Computed values

| formula | space group | case | method | remark | result |
|---|---|---|---|---|---|
| hafnon (hafnium silicate) | - | Fe dopant on a Hf site (Fe_Hf), spin-polarized, total moment 5 μB at charge state -1 and 4 μB at charge state -2 | DD-r2SCAN | such values missed their lab check | vertical photoluminescence energy for electron capture at charge -1 2.79 eV; E_opt (vertical), electron photoionization to the conduction band from charge -2 4.73 eV; vertical PL energy, valence band hole captured by the defect at q = -2 3.85 eV; optical ionization energy (vertical) for hole detrapping from charge -1 5.80 eV |
| monoclinic gallium oxide | - | vacancy–N complex (V_Ga–N_O), Ga site with 4 O neighbours at a mean 1.84 Å and O site with 3 Ga neighbours at a mean 1.91 Å, magnetic moment 1 μ_B at q = +3 and 0 μ_B at q = +2, metastable configuration at q = +2 | r2SCAN | one charge is never the lowest (negative U); the same atoms are lower as another defect; it has rearranged away from the named sites; such energies were too low in their lab check | vertical photoluminescence energy for electron capture at charge +3 0.39 eV |
| aluminum nitride (AlN) | - | vacancy–Si complex (V_N–Si_Al), spin-polarized, total moment 1 μB at charge state +1 and 0 μB at charge state 0 | HSE06 | such energies were too low in their lab check | vertical photoluminescence energy for electron capture at charge +1 1.14 eV; E_opt (vertical), electron photoionization to the conduction band from charge 0 2.70 eV; vertical PL energy, valence band hole captured by the defect at q = 0 2.89 eV; optical ionization energy (vertical) for hole detrapping from charge +1 4.45 eV |
| A-lanthanum oxide | - | Ge dopant on a La site (Ge_La), spin-polarized, total moment 1 μB at charge state -2 and 0 μB at charge state -3 | HISS | one charge is never the lowest (negative U); it has rearranged away from the named sites; such values missed their lab check | vertical photoluminescence energy for electron capture at charge -2 0.09 eV; E_opt (vertical), electron photoionization to the conduction band from charge -3 2.04 eV |
| monoclinic HfO2 | P21/c | Ba on Hf's site next to F on O's site, on the O site with 3 Hf neighbours at a mean 2.08 Å, net spin 1 μB at charge +2 and 0 μB at charge +1 | r2SCAN | one charge would lose its carrier to a band; such energies were too low in their lab check | vertical photoluminescence energy for electron capture at charge +2 3.48 eV |
| C | Fd-3m | Mg on C's site, net spin 1 μB at charge -1 and 0 μB at charge -2 | HISS | such values missed their lab check | vertical photoluminescence energy for electron capture at charge -1 2.57 eV; E_opt (vertical), electron photoionization to the conduction band from charge -2 2.93 eV; vertical PL energy, valence band hole captured by the defect at q = -2 3.09 eV; optical ionization energy (vertical) for hole detrapping from charge -1 3.45 eV |
| bixbyite indium oxide | - | Os dopant on an In site (Os_In), In site type: 6 × O at mean 2.18 Å, spin polarization 3 μB at q = +2 and 2 μB at q = +1 | HISS | such values missed their lab check | vertical photoluminescence energy for electron capture at charge +2 0.20 eV; E_opt (vertical), electron photoionization to the conduction band from charge +1 1.93 eV |
| β-silicon nitride | P6_3/m, No. 176 | C–B complex (C_Si–B_Si), N↑ − N↓ equivalent to 1 μB at q = 0 and 0 μB at q = -1, higher-lying local minimum at q = 0 | HSE06 | the pair isn't bound at some charges; such energies were too low in their lab check | vertical photoluminescence energy for electron capture at charge 0 4.06 eV; optical ionization energy (vertical) for hole detrapping from charge 0 1.71 eV |
| gallium nitride (GaN) | - | N–In complex (N_i–In_Ga), N↑ − N↓ equivalent to 2 μB at q = +1 and 1 μB at q = 0, higher-lying local minimum at q = 0 | HISS | the pair isn't bound at some charges; such values missed their lab check | vertical photoluminescence energy for electron capture at charge +1 0.73 eV; E_opt (vertical), electron photoionization to the conduction band from charge 0 2.77 eV; vertical PL energy, valence band hole captured by the defect at q = 0 1.29 eV; optical ionization energy (vertical) for hole detrapping from charge +1 3.33 eV |
| ordered Hf0.5Zr0.5O2 | Pc, No. 7 | vacancy–Sc complex (V_O–Sc_Hf), 2Hf+1Zr-coordinated O site (mean 2.11 Å), net spin polarization 0 μB in the +1 charge state and 1 μB in the 0 charge state | HSE06 | such energies were too low in their lab check | vertical photoluminescence energy for electron capture at charge +1 0.46 eV; E_opt (vertical), electron photoionization to the conduction band from charge 0 2.67 eV |
| alpha-quartz silica | - | H–Zr complex (H_i–Zr_Si), spin-polarized, total moment 0 μB at charge state +1 and 1 μB at charge state 0 | HISS | one charge is never the lowest (negative U); such values missed their lab check | vertical photoluminescence energy for electron capture at charge +1 1.23 eV; E_opt (vertical), electron photoionization to the conduction band from charge 0 4.02 eV; vertical PL energy, valence band hole captured by the defect at q = 0 4.95 eV; optical ionization energy (vertical) for hole detrapping from charge +1 7.74 eV |
| α-alumina | - | Ge dopant on an Al site (Ge_Al), spin-polarized, total moment 1 μB at charge state 0 and 0 μB at charge state -1 | HISS | one charge is never the lowest (negative U); such values missed their lab check | vertical photoluminescence energy for electron capture at charge 0 1.58 eV; E_opt (vertical), electron photoionization to the conduction band from charge -1 5.34 eV; vertical PL energy, valence band hole captured by the defect at q = -1 4.11 eV; optical ionization energy (vertical) for hole detrapping from charge 0 7.87 eV |
| 4H-silicon carbide | - | vacancy–Sc complex (V_C–Sc_Si), hexagonal C site plus cubic (k) Si site, M(q = 0) = 1 μ_B, M(q = -1) = 0 μ_B | r2SCAN | the spin is unsure; such energies were too low in their lab check | vertical photoluminescence energy for electron capture at charge 0 0.52 eV; E_opt (vertical), electron photoionization to the conduction band from charge -1 1.32 eV; vertical PL energy, valence band hole captured by the defect at q = -1 1.29 eV; optical ionization energy (vertical) for hole detrapping from charge 0 2.08 eV |
| Si2N2O | Cmc21 | Ni on Si's site, net spin 4 μB at charge 0 and 3 μB at charge -1 | r2SCAN | the spin is unsure; such energies were too low in their lab check | vertical photoluminescence energy for electron capture at charge 0 4.22 eV; E_opt (vertical), electron photoionization to the conduction band from charge -1 5.33 eV; vertical PL energy, valence band hole captured by the defect at q = -1 0.30 eV; optical ionization energy (vertical) for hole detrapping from charge 0 1.41 eV |
| diamond cubic Si | Fd-3m | Zn on Si's site next to interstitial C, net spin 1 μB at charge +1 and 0 μB at charge 0 | DD-r2SCAN | it has rearranged away from the named sites; the same atoms are lower as another defect; such values missed their lab check | vertical photoluminescence energy for electron capture at charge +1 0.54 eV; E_opt (vertical), electron photoionization to the conduction band from charge 0 1.06 eV; vertical PL energy, valence band hole captured by the defect at q = 0 0.09 eV; optical ionization energy (vertical) for hole detrapping from charge +1 0.61 eV |
| magnesium oxide (MgO) | - | Ag dopant on a Mg site (Ag_Mg), spin-polarized, total moment 2 μB at charge state +1 and 1 μB at charge state 0 | HSE06 | such energies were too low in their lab check | vertical photoluminescence energy for electron capture at charge +1 3.71 eV; E_opt (vertical), electron photoionization to the conduction band from charge 0 5.97 eV; vertical PL energy, valence band hole captured by the defect at q = 0 0.57 eV; optical ionization energy (vertical) for hole detrapping from charge +1 2.83 eV |